First-principles data

Ca3Sc4O9 (space group C2/m), (111) surface
functional: r2SCAN
specific surface energy: 1.49 J m-2

Li2Ca3Mg2Al2N6 (space group P21/c), (10-2) surface
functional: r2SCAN+rVV10
specific surface energy: 1.16 J m-2

(001) Os$_{2}$Al$_{3}$ surface (space group I4/mmm, #139)
functional: r2SCAN
specific surface energy: 1.53 J m-2

(001) MnSc$_{2}$Mo$_{2}$O$_{12}$ surface (space group Pbcn, #60)
functional: r2SCAN
specific surface energy: 0.52 J m-2

(100) Mn$_{3}$(AsO$_{4}$)$_{2}$ surface (space group P4$_{3}$32, #212)
functional: r2SCAN
remark: may be polar
specific surface energy: 0.72 J m-2

(12-30) NaPbBi$_{7}$Si$_{6}$O$_{24}$ surface (space group P3, #143)
functional: r2SCAN
specific surface energy: 0.66 J m-2

HfCr2 (space group Fd-3m), (111) surface
functional: r2SCAN
specific surface energy: 2.27 J m-2

(100) Sc$_{2}$Rh$_{3}$Ga$_{9}$ surface (space group C2/c, #15)
functional: r2SCAN
specific surface energy: 1.46 J m-2

(001) PtGa surface (space group Pnma, #62)
functional: r2SCAN
specific surface energy: 1.06 J m-2

GeSi7 (space group I-42m), (001) surface
functional: r2SCAN+rVV10
remark: may be polar
specific surface energy: 1.57 J m-2

Ni2Ga2Ge (space group P-3m1), (11-20) surface, no spin
functional: r2SCAN
specific surface energy: 1.03 J m-2

(10-12) La$_{3}$Th$_{2}$Ge$_{3}$ surface (space group P6$_{3}$/mcm, #193)
functional: r2SCAN
specific surface energy: 0.96 J m-2

YSbSi2As8Te6 (space group P-1), (101) surface
functional: r2SCAN
remark: perhaps lowered by a distortion
specific surface energy: 0.30 J m-2

(100) SrMgCdP$_{2}$ surface (space group P2$_{1}$/c, #14)
functional: r2SCAN
specific surface energy: 0.67 J m-2

Ag24TaO4(PO4)7 (space group I23), (100) surface
functional: r2SCAN
specific surface energy: 0.50 J m-2

antiperovskite La3InO (space group Pm-3m), (111) surface
functional: r2SCAN
specific surface energy: 1.00 J m-2

(21-1) ordered SrHf$_{0.5}$Ti$_{0.5}$O$_{3}$ surface (space group P2$_{1}$/c, #14)
functional: r2SCAN
specific surface energy: 1.27 J m-2

(110) Ir$_{3}$Sn$_{7}$ surface (space group Im-3m, #229)
functional: r2SCAN
specific surface energy: 0.84 J m-2

Co14Al (space group P42/mnm), (111) surface
functional: r2SCAN
specific surface energy: 2.40 J m-2

(001) Li$_{2}$HgZn$_{2}$SnS$_{6}$ surface (space group P-4, #81)
functional: r2SCAN
specific surface energy: 0.45 J m-2

(015) BaNi$_{2}$P$_{4}$ surface (space group Fddd, #70), spin polarisation off
functional: r2SCAN
specific surface energy: 0.72 J m-2

Ni2Rh2As5 (space group P-6m2), (0001) surface, no spin
functional: r2SCAN
specific surface energy: 0.78 J m-2

(010) Cs$_{5}$Rb$_{10}$Cu$_{15}$SbO$_{4}$(AsO$_{4}$)$_{9}$ surface (space group Cm, #8)
functional: r2SCAN
specific surface energy: 0.44 J m-2

(0001) KSr$_{2}$NClF surface (space group P3m1, #156)
functional: r2SCAN
remark: may be polar
specific surface energy: 0.57 J m-2